GGA-PBE predicts that the (010) surface of CoAs in Pnma (5.2 Å film) has a surface energy γ of 1.29 J/m2. r²SCAN predicts that a (10-10) slab of palladosilicide (Pd2Si) (film thickness 11.2 Å) (remark: doubtful: it includes the strain energy of another functional's geometry) has a surface energy γ of 1.55 J/m2. rev-vdW-DF2 gives ordered Sc0.5Al0.5N(1 1 0) in #123 (film thickness 8.7 Å) (remark: doubtful: it includes the strain energy of another functional's geometry) a surface energy γ of 1.28 J/m2. PET-OMat-S (machine-learned potential) gives Ni2AuSn(1 1 0) in #225 (film thickness 6.5 Å) a surface energy γ of 1.04 J/m2.